formula	symmetry	system	method	remark	result
a shorted capacitor of polar (Pca21) ZrO2 (001) between W-ended WN(0001) electrodes	-	8 cation planes thick, NiAs-type WN strained to fit the film, abrupt single-domain model, polarization counted from cubic fluorite	self-consistent HSE06 on r²SCAN+rVV10 geometries	the same calculation in HSE06 missed its lab check; the electrode is strained by up to 6.8%; a hybrid is unreliable in the metal	electron barrier (interface that the polarization points away from) 2.29 eV; electron barrier (interface that the polarization points toward) 2.30 eV; hole barrier (interface that the polarization points away from) 3.28 eV; hole barrier (interface that the polarization points toward) 3.28 eV
an O vacancy near the interface of amorphous Al2O3 on amorphous In3GaZn2O8	-	6.8 Å into the amorphous In3GaZn2O8 from interface 1, at a site bonded to 1 Ga + 1 In + 2 Zn	HSE06	one site in one model; one charge is only metastable; the glass itself may hold the carrier; includes a wider rearrangement of the stack; not converged with the cell's size; an unsure charge correction; a lower structure may be missing; this method missed its lab check	transition level above valence band of amorphous Al2O3 (+2/0) 2.18 eV; transition level below conduction band of amorphous Al2O3 (+2/0) 3.26 eV
boron nitride	F4̄3m, cubic	in tension along [100], other stresses relaxed	RPBE	the same calculation in r2SCAN missed its lab check; in r2SCAN an instability sets in before the peak	ideal tensile strength (first peak of the true stress) 172.3 GPa
2H-molybdenum disulfide	-	Te atom occupying a S lattice site	HSE06	-	only stable charge 0.00 e
bare RuAl(110)	-	C atom (in C14H17Ru; bonded to 2 C and Ru, and to Ru of the surface) of reacted Ru(EtCp)2 (split into C14H17Ru (on Al and Ru) and H (on Ru)), coverage 1.00 per nm²	RPBE ΔSCF on r²SCAN+rVV10 geometries	not checked against measurements; other products may be lower	core-level C 1s binding-energy shift (relative to C bonded to H, 2 C and Ru in gaseous Ru(EtCp)2, 1.43, 1.43 and 2.18 Å from its heavy neighbours, after adding the adsorbate-free surface's work function) -0.84 eV
unsupported (001) nanosheet comprising 8 cationic layers of orthorhombic Pca21-ZrO₂	-	polar axis c, with 2 H2O taken up on each face and 1 × (H⁺ taken off on the positive face and H⁺ added on the negative face) per 27 Å² cell	r²SCAN+rVV10	not checked against measurements	mean bond length of OH bound to 2 cations (at the polarization's negative face) 2.20 Å; mean Bader charge of OH bound to 2 cations (at the polarization's negative face) -0.69 e; mean bond length of H2O bound to 1 cation (at the polarization's negative face) 2.28 Å; mean Bader charge of H2O bound to 1 cation (at the polarization's negative face) -0.02 e
Al3Ti	I4/mmm	randomly placed interstitial O atoms, D022 structure, 3.1 per 100 lattice sites	PBEsol	-	shortest distance from O to the nearest O 2.53 Å; shortest distance from O to the nearest Ti 2.00 Å; shortest distance from O to the nearest Al 1.78 Å; shortest distance from Ti to the nearest Ti 3.62 Å; shortest distance from Ti to the nearest Al 2.55 Å; shortest distance from Al to the nearest Al 2.63 Å
amorphous InGaZnO4 of low density (5.53 g/cm³)	-	O atom (of a hydroxyl; neighbours Zn at 1.94 Å (which has 4 O), Ga at 2.02 Å (5 O); H at 0.964 Å; 0.96 Å from the defect) at interstitial H (charge -1; as a hydroxyl; nearest metals Zn at 2.4 Å, Zn at 2.4 Å, Ga at 2.5 Å, In at 2.9 Å and Ga at 2.9 Å)	LAK on r²SCAN geometries	such values missed their lab check; a learned potential made the glass; metals trap two of the electrons, and in HSE06 such forms are almost never as stable as charge +1; includes a lasting rearrangement of the glass; the sign means little, as η is near 1	quadrupole coupling C_Q of ¹⁷O 6.45 MHz; field-gradient asymmetry η 0.95
Cl⁺ fragment ion production via e⁻ + WCl₄Br → WCl₃Br + Cl⁺ + 2e⁻ in the gas phase	-	-	ωB97M-V//ωB97X-D3(BJ)	not checked against measurements	thermochemical threshold energy at 0 K 15.61 eV
a-InGaZnO (In:Ga:Zn = 10:1:1)	-	O atom (bonded to 4 In at 2.11 to 2.31 Å), defect-free, quenched sample 1	HSE06 on r²SCAN geometries	such values missed their lab check; a learned potential made the glass	quadrupole coupling C_Q of ¹⁷O 2.02 MHz
Cu(111) with an adatom	-	reaction CuCl2(PMe3)* + PMe3(g) → CuCl2(PMe3)2* at the added Cu atom (originally bonded to 3 Cu), 1.37 nm² cell	rev-vdW-DF2//r²SCAN+rVV10	not checked against measurements; a ligand lies nearer to the terrace than to the adatom; a state may be metastable	reaction energy of the ligand's uptake -0.69 eV
Mo adatom on porous free-standing graphene lacking one six-atom ring, the 6 dangling-bond edge atoms each capped by one F	-	at the transition state for passing through	r²SCAN+rVV10	the highest hop lies on one face, not in the crossing	distance from the sheet's mid-plane 1.91 Å; Bader charge of Mo 1.00 e; Hirshfeld moment of Mo 3.41 μB; net spin moment 4 μB; shortest Mo-C distance 2.04 Å; shortest Mo-F distance 2.09 Å
perovskite-phase SrZrO₃	-	stress-free, space group Pnma, pseudocubic axes a ≤ b ≤ c	LDA	the same calculation in PBEsol on the r2SCAN+rVV10 structure missed its lab check	optical permittivity along a 4.64; optical permittivity along b 4.68; optical permittivity along c 4.68
one aluminum atom on an unsupported 1H-WSe₂ monolayer with a pair of selenium vacancies stacked directly above one another in the two faces	-	-	RPBE on r²SCAN+rVV10 geometries	the same calculation in r2SCAN+rVV10 missed its lab check	binding energy (at its deepest site, against the free atom, positive if bound) 1.47 eV; energy relative to the free atom (at the transition state for passing through) 0.53 eV; energy relative to an adatom on the pristine sheet (at its deepest site) -1.09 eV; energy relative to an adatom on the pristine sheet (at the transition state for passing through) 0.91 eV
free pair of neutral chromium and cesium atoms	-	lowest electronic state found, head-on collision, by centre-of-mass energy	scalar-relativistic Hartree-Fock	not checked against measurements	distance of closest approach (at 1 eV) 2.762 Å; distance of closest approach (at 3 eV) 2.264 Å; distance of closest approach (at 10 eV) 1.830 Å; distance of closest approach (at 30 eV) 1.488 Å; distance of closest approach (at 100 eV) 1.150 Å; distance of closest approach (at 300 eV) 0.881 Å
gaseous AsH2Et	-	name: ethylarsine	r²SCAN-D4//ωB97X-D3(BJ)	-	adiabatic ionization energy 8.72 eV